| Formula | Symmetry | System | Functional | Result |
|---|---|---|---|---|
| GdTi0.125Al0.875O3 | Pnma | random alloy | r2SCAN+U | mean nearest-neighbour Ti–O distance 2.01 Å; mean nearest-neighbour Al–O distance 1.91 Å |
| Zr0.25Hf0.75CuSi2 | P4/nmm | random alloy | DFT (r2SCAN) | mean nearest-neighbour Zr–Cu distance 3.02 Å; mean nearest-neighbour Zr–Si distance 2.77 Å; mean nearest-neighbour Hf–Cu distance 3.01 Å; mean nearest-neighbour Hf–Si distance 2.76 Å |
| GeSnS (Ge fraction 0.893) | Pnma | random solid solution | r2SCAN+rVV10 | mean nearest-neighbour Ge–S distance 2.43 Å; mean nearest-neighbour Sn–S distance 2.63 Å |
| CdSeTe (Te fraction 0.1) | P63mc | random solid solution | r2SCAN+rVV10 | mean nearest-neighbour Cd–Se distance 2.65 Å; mean nearest-neighbour Cd–Te distance 2.79 Å |